Calculated properties

CH4 on substrate-free graphene, molecularly adsorbed at 0.77 per nm²
functional: r2SCAN+rVV10
surface deformation energy: 0.00 eV
adsorbate distortion energy: 0.00 eV
interaction energy of adsorbate and substrate frozen in their adsorbed geometries: -0.13 eV
ΔEc,nl on adsorption (nonlocal dispersion term): -0.08 eV
change in zero-point vibrational energy on adsorption: 0.02 eV
maximum harmonic frequency of the adsorbate: 3144 1/cm

a single Ru adatom at a B step (with a triangular microfacet) of Ru(0001)
functional: GGA-PBEsol
remark: the same calculation in r2SCAN+rVV10 missed its lab check on barriers; functionals disagree on its spin
upper-terrace diffusion barrier (hopping): 0.629 eV
migration barrier along the step bottom, by hopping: 0.675 eV
E_hop for descent over the step (from the upper edge): 0.654 eV
ΔEES for the hopping mechanism, ETS(descent) − ETS(terrace): 0.263 eV
push-out barrier for step descent, from the upper edge: 0.636 eV
ΔEES for the exchange mechanism, ETS(descent) − ETS(terrace): 0.246 eV

OH on an initially clean (110) surface of GaAs, molecularly adsorbed at 0.74 per nm²
functional: ωB97M-V//r2SCAN+rVV10
remark: the same calculation in r2SCAN+rVV10 missed its lab check
adsorption energy, negative when adsorption is favourable: -2.53 eV

Rh(C2H5)Cl2(ads) → RhCl2(ads) + C2H5(ads) on Rh(111)
functional: optB88-vdW//rev-vdW-DF2
remark: this method puts whole depositions too far uphill
reaction energy E_rxn, non-interacting separate adsorbates: -0.06 eV

interfacial P in the Cu(111)/Ta-TaN(0001) coincidence interface (Ta-terminated TaN, WC structure type), lowest-energy interstitial site, 1 solute per 0.66 nm², 4:3 surface-cell coincidence, twist 30°, TaN strain -0.6% and -0.6%
functional: r²SCAN
remark: not checked against measurements; an idealized interface, with no sites tried inside the TaN
segregation energy relative to a substitutional site in bulk Cu (negative = favorable segregation): -0.44 eV

rock-salt Al0.75Sc0.25N doped with 8.33 at.% Gd (cation basis), fully relaxed Al32Sc12Gd4N48 supercell, one special quasi-random structure
functional: HSE06 on r2SCAN+rVV10 geometries
remark: not checked against measurements; 4f levels left out
ΔE_VBM with respect to the wurtzite phase (aligned at anion sites): 1.03 eV
CBM relative to wurtzite CBM (aligned at the anions): -1.18 eV

Co2YSi2 in I4/mmm, relaxed using the r2SCAN functional
functional: r2SCAN+SOC + Boltzmann transport with a constant mean free path
remark: the same calculation in r2SCAN missed its lab check
apparent carrier concentration from the magnitude of the mean Hall coefficient at 295 K: 5.33 ×10²² cm⁻³
μ_Hall/ℓ (T = 295 K, MFP ℓ in nm): 0.784 cm²/(V s)

complexation equilibrium [Ni(H2O)6]²⁺(aq) + C6H5O7³⁻(aq) ⇌ [Ni(C6H5O7)(H2O)3]⁻(aq) + 3 H2O, ligand, in any protonation state: citrate
functional: ωB97M-V/SMD//B3LYP-D4 with no outer waters
remark: this method missed its lab check; the method's mean absolute error on like measurements is 8.1 log units
log10 of the complex formation constant at 25 °C: 22.2
standard free energy of reaction (ΔG°_r, 25 °C): -126.5 kJ/mol

sixth transition state in the aqueous cleavage of the Si-N bond of Si(NH2)3-N(CH3)SiH3 (a cluster model of SiCN) by HF with H3O⁺, 3 further explicit waters, etchant at 1 mol/L, its parts already together, associative path; at this point: Si-N breaks
functional: ωB97M-V/SMD//B3LYP-D4
Wiberg index of the scissile Si–N bond to the leaving group: 0.12
q_IAO(central Si): 1.82 e
IAO charge on the leaving N: -0.84 e

amorphous In2O3, In atom (bonded to 5 O; 3.50 Å from the defect) at interstitial H (charge -1; as H on metal; nearest metals In at 1.8 Å, In at 2.0 Å, In at 2.8 Å, In at 3.2 Å and In at 3.3 Å)
functional: r²SCAN
remark: such values missed their lab check, which had only other elements; a learned potential made the glass; usually not the lowest form at this charge
¹¹⁵In nuclear quadrupole coupling constant (C_Q): 264 MHz
ηQ: 0.79

gas-phase dissociative electron attachment e⁻ + MnMe(CO)3 → Mn(CO)3 + CH3⁻
functional: B2GP-PLYP-D3(BJ)//ωB97X-D3(BJ)
remark: not checked against measurements; the double hybrid and the other functionals disagree; a ground state's spin is unsure; spin-contaminated
thermochemical onset at 0 K: 3.04 eV

(Nd, H) co-doped rutile TiO2 (1 Ti-site Nd and 1 interstitial H in 8 f.u.), lowest-energy configuration in the search, zero-stress geometry, symmetry P1, a ≤ b along the parent rutile axes
functional: PBEsol on r2SCAN+rVV10 geometries
remark: not checked against measurements; the rutile cell is partly reconstructed
mean Z*aa(Ti): 5.39 e
site-averaged b-axis Born effective charge of titanium: 5.40 e
mean Z*cc(Ti): 6.44 e
mean Z*aa(Nd): 4.32 e
site-averaged b-axis Born effective charge of neodymium: 4.15 e
mean Z*cc(Nd): 5.00 e

bare TiN(100) slab, reaction Ru(tmm)(CO)3 → Ru(tmm)(CO)2* + CO* (Ru(tmm)(CO)3 = tricarbonyl(trimethylenemethane)ruthenium) at a full inhibitor layer of thiophene (bound by thiophene → C4H3S* + ½ H2; 3.9 per nm²), 10 Pa gas pressure, 1.78 nm² cell
functional: transition-state theory on r2SCAN+rVV10
remark: not checked against measurements; from a constrained structure, not a true saddle; its electronic state is in doubt; the top may be a constrained point on the way into the layer; with estimated vibrations
log10(A / s⁻¹) for the reaction from the adsorbed state at 250 °C: 13.1
lg(k/s⁻¹) for the reaction starting from the adsorbed state, 250 °C: -4.7

amorphous In-Zn-O with In:Zn = 1:1, In atom (neighbours O at 2.10, 2.11, 2.13, 2.32 and 2.53 Å; nearest metal Zn at 3.10 Å; 2.11 Å from the defect) at an O vacancy (charge +1; the missing O was bonded to 1 In and 2 Zn; nearest metals Zn at 1.7 Å, Zn at 1.9 Å, In at 2.1 Å, Zn at 3.4 Å and Zn at 3.5 Å)
functional: HSE06 on r2SCAN geometries
remark: a learned potential made the glass; this form is never the stable one in HSE06
Ns↑ − Ns↓ in the atom's PAW sphere: 0.015 electrons
spin-up minus spin-down p occupancy of the atom's PAW sphere: 0.023 electrons
d component of the site-projected spin magnetisation (PAW sphere): 0.008 electrons

Ni2YGe2 in I4/mmm
functional: PBEsol + Boltzmann transport
remark: the same calculation in r2SCAN missed its lab check
ρa(673 K), phonon-limited: 65.2 μΩ·cm
electrical resistivity due to phonon scattering at 673 K, current along c: 33.7 μΩ·cm
phonon-limited electrical resistivity at 673 K, averaged over directions: 49.7 μΩ·cm

InGaZnO4 quenched into the amorphous state at 270 K ps⁻¹, O atom (neighbours Ga at 1.83 Å (which has 4 O), In at 2.15 Å (4 O), In at 2.22 Å (6 O), In at 2.31 Å (5 O); 2.43 Å from the defect) at an O vacancy (charge +1; the missing O was bonded to 2 In, 1 Ga and 1 Zn; nearest metals In at 1.9 Å, Zn at 2.3 Å, In at 2.8 Å, Ga at 3.3 Å and Ga at 3.4 Å)
functional: r²SCAN
remark: not checked against measurements; a learned potential made the glass; it may ionize in a larger cell; this form is never the stable one in HSE06
A_iso(¹⁷O): -91.0 MHz
principal value of A(¹⁷O) with the smallest magnitude: -78.0 MHz
oxygen-17 principal hyperfine parameter A of intermediate magnitude: -78.0 MHz
¹⁷O HFC tensor principal value of greatest magnitude: -116 MHz

amorphous MoO3 with 4.1 OH per nm² (a model of molybdenum's native oxide), carrying the product of Mo(CO)6 → Mo(CO)5* + CO, reaction Mo(CO)5* + H2 → Mo(CO)4(H2)* + CO, 10 Pa gas pressure, 1.46 nm² cell
functional: transition-state theory on optB88-vdW//r2SCAN+rVV10
remark: not checked against measurements; from a constrained structure, not a true saddle; one patch of a glass that a learned potential made; the precursor's own reaction is doubtful; with estimated vibrations
lg(k/s⁻¹) for the reaction starting from the adsorbed state, 250 °C: -1.5

wurtzite-type GaN with boron substituted on 16.7% of the cation sites, (0001) epitaxial film, biaxial strain of +1%, alloy modelled by one Ga40B8N48 SQS, spatially uniform P reversal passing through hexagonal BN-like layers
functional: GGA-PBEsol
remark: the same calculation in r2SCAN+rVV10 missed its lab check; real films switch at far lower fields
Ec,int from the path's maximum slope, forward direction: 36.3 MV/cm
Ec (intrinsic, max. path slope, backward): 35.3 MV/cm

wurtzite-type GaN with scandium substituted on 8.33% of the cation sites, (0001) epitaxial film, biaxial strain of +2%, alloy modelled by one Ga44Sc4N48 SQS, spatially uniform P reversal passing through hexagonal BN-like layers
functional: r2SCAN+rVV10
remark: this method missed its lab check; real films switch at far lower fields
Ec,int from the path's maximum slope, forward direction: 33.2 MV/cm
Ec (intrinsic, max. path slope, backward): 33.2 MV/cm

ZrO2 with the monoclinic P21/c structure, Ga acceptors on 6.25% of the cation sublattice, O-site vacancies (1.56%) providing charge compensation, fully relaxed Zr30Ga2O63 supercell, one special quasi-random structure
functional: GGA-PBEsol
remark: not checked against measurements
relative energy with respect to the ferroelectric Pca2_1 phase: -45.5 meV per formula unit

AlMe3 adsorbed on Pt(111), with a quarter layer of O in fcc hollows (2×2), molecularly adsorbed at 0.94 per nm²
functional: r2SCAN+rVV10
remark: at best metastable, as a reacted form is lower in r2SCAN+rVV10
d_min(Al_ads-Pt_surf): 3.14 Å
largest change in Al–C bond distance upon adsorption: 0.024 Å

beta-Si3N4, Mg substitutional on Si, total magnetic moment 2 μB for q = 0 and 1 μB for q = -1
functional: DD-r2SCAN
remark: such values missed their lab check
effective mode energy in charge state 0, one-dimensional 0/-1 configuration coordinate: 64 meV
energy released on relaxing charge state -1 from the equilibrium geometry of charge state 0 to its own: 0.95 eV
S (q = -1, from the q = 0 geometry): 12
effective mode energy in charge state -1, one-dimensional 0/-1 configuration coordinate: 73 meV
emission FWHM at 0 K for electron capture in charge state 0: 0.67 eV

ligand-exchange intermediate for MoO2I2(g) + BH3(g) → MoH(O)2I(g) + BH2I(g), singlet spin state, old bonds retained alongside the new
functional: ωB97X-D3(BJ)
entropy minus the summed entropies of the isolated reactants, all at 1 bar and 298 K: -149.6 J/(mol K)
Mo–B distance for the extra bond between the two reactants: 2.37 Å
Mayer bond index of the additional Mo–B bond joining the two reactants: 0.37
Mo–H distance for the extra bond between the two reactants: 2.15 Å
Mayer bond index of the additional Mo–H bond joining the two reactants: 0.16
total Hirshfeld charge of the reactant 1 fragment: 0.17 e

aqueous reaction of the HF2⁻ ion with TaO(OH)2-NHTaO(OH)2 (a model cluster for the oxidised surface of tantalum nitride) that breaks the Ta–N bond, explicit solvation by 3 further H2O, 1 mol dm⁻³ etchant, mechanism in which the metal first coordinates the new ligand
functional: r2SCAN-D4/SMD//B3LYP-D4
remark: this method missed its lab check; includes the metal's uptake of water; the metal may hold too few waters; forms with a further bridge, which can be much lower, were left out
G_rel of the reactant complex (RC) at 25 °C, with the infinitely separated reactants set to zero: -105.0 kJ/mol
first transition-state free energy with respect to infinitely separated reactants (tantalum–fluorine bond formation and hydrogen transfer, 25 °C): -75.9 kJ/mol
intermediate free energy referenced to the free reactants (bond not yet broken, entering group other than water bonded to the metal, 25 °C): -154.2 kJ/mol
free-energy change from the separated reactants to the second transition state (Ta–N bond scission accompanied by hydrogen transfer) at 25 °C: -108.6 kJ/mol
G_rel of the product complex (25 °C, reference: infinitely separated reactants): -206.9 kJ/mol